compound; space group; method; theoretical bandgap energy [eV]
Au3IrSb4P8F48; P-1; HSE06+D3; 2.5